compound & symmetry & system & theory & remark & result \\
\hline
Si-Si bond cleavage in Si(SiH3)F2-SiH3 (a cluster model of silicon) by OH⁻ in aqueous solution & - & etchant 1 mol dm⁻³, 1 additional explicit solvent water, associative mechanism & ωB97M-V/C-PCM//B3LYP-D4 & this method missed its lab check; with so few waters the separated reactants lie too high, so the etchant seems too reactive & Gibbs energy of the reactant complex relative to the separated reactants (25 °C) 32.6 kJ/mol; Gibbs energy of the intermediate relative to the separated reactants (adduct, 25 °C) -101.9 kJ/mol; Gibbs energy of the second transition state relative to the separated reactants (Si-Si breaks and H transfer, 25 °C) -69.3 kJ/mol; Gibbs energy of the product complex relative to the separated reactants (25 °C) -214.4 kJ/mol \\
ordered Hf0.5Zr0.5O2 & Cmmm & substitutional rhenium impurity at the zirconium site & DFT (r2SCAN) & - & Bader charge of the Re atom (defect charge +3) 3.14 e; Bader charge of the Re atom (defect charge +2) 2.88 e; Bader charge of the Re atom (defect charge +1) 2.62 e; Bader charge of the Re atom (defect charge 0) 2.31 e; Bader charge of the Re atom (defect charge -1) 1.91 e; Bader charge of the Re atom (defect charge -2) 1.63 e \\